Calculated properties

When FrKAg₂Te₂ (P-3m1) is calculated with PBEsol, the hole eff. mass (directional harmonic avg.) is 0.105 m0, the Hill shear modulus is 15.40 GPa, the Young's modulus E in the Hill approximation is 38.84 GPa, the elastic constant C11 is 70.96 GPa, the elastic constant C12 is 32.02 GPa and the elastic constant C13 is 11.58 GPa. When Cd₃Zn₃S₂Te₄ (Pm) is calculated with PBEsol (remark: doubtful: the gap is so narrow that the bands may be inverted), the hole eff. mass (directional harmonic avg.) is 0.151 m0. We ran HSE06 on CeSnO4 (P4/mmm) (1 + 1 superlattice) (remark: doubtful) and found that its hole eff. mass (directional harmonic avg.) is 0.848 m0. When InGaP₂ (P-42₁m) ((2,2) superlattice) is calculated with HSE06, the hole eff. mass (directional harmonic avg.) is 0.291 m0. When YTaO₄ (Cmc2₁) is calculated with PBEsol, the hole eff. mass (directional harmonic avg.) is 2.096 m0. We ran PBEsol on tetragonal BaTiO₃ (P4mm) (remark: doubtful) and found that its hole eff. mass (directional harmonic avg.) is 1.182 m0. We ran PBEsol on Ba₂Mg₂BiSbH₂ (P4mm) ((1,1) superlattice) and found that its hole eff. mass (directional harmonic avg.) is 0.287 m0. We ran HSE06 on Sc₂SeSF₂ (P2₁/m) ((4,4) superlattice) (remark: doubtful) and found that its hole eff. mass (directional harmonic avg.) is 0.522 m0. We ran r²SCAN on Sn3Pb3SeSTe4 (Pm) (1 + 1 superlattice) (remark: doubtful) and found that its hole eff. mass (directional harmonic avg.) is 0.106 m0. We ran PBEsol+SOC on CsGdSeS (P2/m) ((1,1) superlattice) and found that its hole eff. mass (directional harmonic avg.) is 0.415 m0, its max. atomic spin moment m_s is 6.734 μ_B and its maximum absolute site-resolved orbital moment m_orb is 0.035 μ_B. When zinc-blende BP (F-43m) is calculated with MGGAC, the hole eff. mass (directional harmonic avg.) is 0.282 m0 and the median optical transition energy is 6.947 eV. When In3P2As (I-4m2) is calculated with r²SCAN, the hole eff. mass (directional harmonic avg.) is 0.129 m0. When Ag2AlGaS4 (P3m1) (2 + 2 superlattice) is calculated with r²SCAN, the hole eff. mass (directional harmonic avg.) is 0.707 m0. When Re2AlGaSi2 (P4mm) (1 + 1 superlattice) is calculated with LDA (remark: doubtful: the gap is so narrow that the bands may be inverted), the hole eff. mass (directional harmonic avg.) is 0.242 m0. We ran r²SCAN on Rh2PtTi2Al2 (R3m) (1 + 1 superlattice) and found that its hole eff. mass (directional harmonic avg.) is 1.079 m0. When AlGaS₂Te (Imm2) ((1,1) superlattice) is calculated with PBEsol (remark: doubtful: two programs disagree under PBEsol), the hole eff. mass (directional harmonic avg.) is 0.625 m0. We ran MS2 on TiGeO4 (I41/a) (remark: doubtful) and found that its hole eff. mass (directional harmonic avg.) is 2.835 m0. When CsKBa₂Sb₂ (P-6m2) ((2,2) superlattice) is calculated with PBEsol, the hole eff. mass (directional harmonic avg.) is 0.149 m0, the Hill shear modulus is 15.26 GPa, the Young's modulus E in the Hill approximation is 37.73 GPa, the VRH Poisson's ratio is 0.236, the polycrystalline longitudinal sound velocity is 2.994 km/s and the polycrystalline transverse sound velocity is 1.760 km/s. When BaCaSeTe (P2₁/m) is calculated with r²SCAN, the hole eff. mass (directional harmonic avg.) is 0.453 m0. We ran r²SCAN on Ca₂MoSeO₈ (I-4) ((1,1) superlattice) (remark: doubtful) and found that its hole eff. mass (directional harmonic avg.) is 3.970 m0. When SnSeS (I212121) (1 + 1 superlattice) is calculated with r²SCAN, the hole eff. mass (directional harmonic avg.) is 0.600 m0. We ran mTASK on ScInNb₂O₈ (P2) ((1,1) superlattice) (remark: doubtful) and found that its hole eff. mass (directional harmonic avg.) is 2.613 m0. When Mg₂Ag₂AsP (P4/nmm) ((2,2) superlattice) is calculated with mTASK, the hole eff. mass (directional harmonic avg.) is 0.115 m0. When Sn₃Pb₃Se₂Te₄ (Pm) is calculated with BEEF-vdW (remark: doubtful), the hole eff. mass (directional harmonic avg.) is 0.136 m0. When Cs₂MnCdBr₆ (P-3m1) ((1,1) superlattice) is calculated with SOGGA (remark: doubtful), the hole eff. mass (directional harmonic avg.) is 1.585 m0. We ran HSE06 on SnGeO₄ (I-4m2) and found that its hole eff. mass (directional harmonic avg.) is 2.834 m0. When CuCNSe (R3m) is calculated with LDA, the hole eff. mass (directional harmonic avg.) is 0.503 m0. When PNCl₂ (Cmc2₁) is calculated with PBEsol+D3(BJ) (remark: doubtful), the hole eff. mass (directional harmonic avg.) is 3.511 m0. When alpha-AgGaO₂ is calculated with r2SCAN+D4 (remark: doubtful), the hole eff. mass (directional harmonic avg.) is 0.718 m0. We ran WC on Ga₂Te₃ (I4₁md) and found that its hole eff. mass (directional harmonic avg.) is 0.283 m0. Experimentally, Ga2Te3 (α, cubic, F-43m) has a hole mass of 0.23 m_e. We ran TASK on Sc₂AlGaN₄ (Pm) ((2,2) superlattice) (remark: doubtful) and found that its hole eff. mass (directional harmonic avg.) is 1.422 m0. We ran PBEsol on AlGaSe₃ (Pmm2) ((1,1) superlattice) and found that its hole eff. mass (directional harmonic avg.) is 0.691 m0, its Hill shear modulus is 19.99 GPa, its Young's modulus E in the Hill approximation is 49.53 GPa, its VRH Poisson's ratio is 0.239, its polycrystalline longitudinal sound velocity is 3.591 km/s and its polycrystalline transverse sound velocity is 2.103 km/s.